Simulation summary

LiCd [R-3m], (10-10) surface, 6.1 Å film; PBEsol; vacuum work function: 3.61 eV
AuCuSn$_2$, (10$\bar{1}$0)-cut slab, ca. 7 Å thick, outermost tin exchanged for indium; PBEsol; vacuum work function: 3.98 eV
BaAl$_4$, (100)-cut slab, ca. 9 Å thick, outermost aluminum exchanged for indium; PBE; vacuum work function: 3.74 eV
(100) PdNiGe$_2$ surface [Pmn2$_1$], film 7.0 angstroms in thickness; PBE; vacuum work function: 4.51 eV
TaNbCN [Cm], (010) surface, 6.0 Å film; r²SCAN; vacuum work function: 4.30 eV
MnFe [Pm-3m], (110) surface, 11.6 Å film; LDA (remark: doubtful); vacuum work function: 5.14 eV
(10$\bar{1}$0) WTiC$_2$ surface [R$\bar{3}$m], film 3.5 angstroms in thickness; PBE; vacuum work function: 3.93 eV
(100) CoCuGe$_2$ surface [Pmn2$_1$], film 7.0 angstroms in thickness; PBEsol; vacuum work function: 4.63 eV
L10 NiCu [P4/mmm], (110) surface, 14.2 Å film; r²SCAN; vacuum work function: 4.83 eV
Li$_2$AgCd, (110)-cut slab, ca. 9 Å thick, outermost silver exchanged for mercury; vdW-DF-C09; vacuum work function: 3.29 eV
(100) VWN$_2$ surface [Imm2], film 9.8 angstroms in thickness; r2SCAN+SOC; vacuum work function: 4.55 eV
ThCu$_2$Ge$_2$, (100)-cut slab, thickness ≈ 8 Å, indices referred to the ordered cell, Au substituted for the outermost Cu; PBEsol; vacuum work function: 4.53 eV
Cu (copper), (001)-cut slab, ca. 7 Å thick, outermost copper exchanged for tin; PBE; vacuum work function: 3.66 eV
(100) SrCa$_5$ surface [C2/m], film 6.5 angstroms in thickness; PBE; vacuum work function: 2.76 eV
PdAsSe [P213], (110) surface, 8.6 Å film; r²SCAN; vacuum work function: 5.18 eV
W3Ge2Si4, (100) film, about 12 Å thick ({112} on the underlying tetragonal axes), with Pt for the outermost Si; LDA; vacuum work function: 4.93 eV